First-principles data

Formula & Space group & Theory & Result \\
\hline
intermetallic MgTi$_{2}$ & I4/mmm & r2SCAN & interband ε$_{2}$ averaged over 800–2500 nm 38 \\
intermetallic Ni$_{3}$Zn$_{2}$In & P4/mmm & r2SCAN & width of the hyperbolic frequency range 0.00 eV; interband ε$_{2}$ averaged over 800–2500 nm 18 \\
intermetallic CaZn$_{4}$ & I4/mmm & r2SCAN & magnitude of the Zn quadrupole coupling constant 9.28 MHz; position of the highest-frequency peak in the zinc NQR spectrum 2.69 MHz \\
AuZn2Ga8 & C2/m & r2SCAN & average Bader volume of Au 22.3 Å3; average Bader volume of Zn 15.6 Å3; average Bader volume of Ga 18.8 Å3 \\